First-principles data

Rb6PdGe4Cl24 [Cm], (100) surface by r2SCAN+rVV10 => surface energy γ 0.16 J m-2
Hf₂N [P3̄m1] by r²SCAN => net magnetization 0.00 μB per atom
Ti₂Nd₂O₇ [P2₁], temperature: 300 by Boltzmann equation in r2SCAN+U => mean phonon thermal conductivity κph at 300 K calculated using r2SCAN with a Hubbard U correction 2.96 W/m-K, lattice thermal conductivity along the least conductive direction at 300 K (BTE, r2SCAN+U) 2.02 W/m-K, lattice thermal conductivity anisotropy κ_max/κ_min at 300 K (r2SCAN+U, BTE) 1.81, r2SCAN+U average phonon linewidth-to-frequency ratio at 300 K 2.6 %, wave-like tunneling fraction of the lattice thermal conductivity at 300 K from the Boltzmann transport equation with r2SCAN+U 24.40 %
V₂PbO₅ [Pmmn] by r2SCAN+U => net magnetization 0.00 μB per atom
BeTi₃B₄C [Amm2] by r²SCAN => r2SCAN resistivity of a square wire of width 8 nm at 300 K 37.8 μΩ-cm
Li3UO3N [Imm2] by r²SCAN => net magnetization 0.00 μB per atom
CdAs2 [I4122], temperature: 300 by r²SCAN => c-axis κ_lat at 300 K from first-principles Boltzmann transport (r²SCAN) 4.97 W/m-K
AcCsSiO₄ [P2₁2₁2₁] by r²SCAN => mass density 6.61 g/cc, E_compound − E_competing phases 4 meV/atom, cohesive energy (E_coh) 6.01 eV per atom
HgIn2Te4 [P212121] by r2SCAN+rVV10 => mass density 6.34 g/cc, E_compound − E_competing phases 9 meV/atom, cohesive energy (E_coh) 2.66 eV per atom; vs observed: HgIn2Te4 (phase not stated): density 6.3 g/cm³ (structure assignment uncertain)
(112̄0)-oriented Sn₂NaKCl₆ surface [R3] by r2SCAN+rVV10 => surface energy γ 0.20 J m-2
orthorhombic Mo₃Al₂O₁₂ by HSE => theoretical VBM–CBM gap 5.29 eV
SnBi₂S₄ [Pnma] by r2SCAN with the gap of HSE06, with independent particles => k (film, λ = 365 nm) 2.21, real part of the film's complex refractive index at 365 nm 4.10
Pd₂TiSrSb₂ [I4̄2d], temperature: 300 by Boltzmann equation in PET-MAD, on a structure that the potential relaxed and DFT didn't => isotropic average of the lattice thermal conductivity κl at 300 K from MLP-based BTE calculations 0.66 W/m-K, MLIP-BTE lattice thermal conductivity κL in the best-conducting direction at 300 K 0.75 W/m-K, smallest eigenvalue of κ_lat (ML potential, phonon BTE, T = 300 K) 0.62 W/m-K, κph anisotropy ratio (max/min, 300 K, MLFF + BTE) 1.21, isotropic average of κl at 300 K in the absence of isotopic disorder (MLFF-based Boltzmann transport calculation) 0.66 W/m-K, mode-averaged relative phonon linewidth ⟨Γ/ω⟩ (MLFF + BTE, 300 K) 4.90 %
Cs3NdSb2O6 [P-3m1] by full matrix elements in PBEsol, on HSE06's bands => μe from full e–ph matrix elements 3 cm²/(V s)
(0001)-oriented MoNF surface [P6₃mc] by r2SCAN+D4 => surface energy γ 0.19 J m-2
TiHfN₂ [R3̄m] by linear response in r2SCAN => electron-phonon coupling parameter λel-ph 0.79